- NdMnSbO [#129]: r²SCAN elastic constant C11 137 GPa, elastic constant C12 41.9 GPa, elastic constant C13 44.3 GPa, elastic constant C33 87.4 GPa, elastic constant C44 32.2 GPa, elastic constant C66 46.5 GPa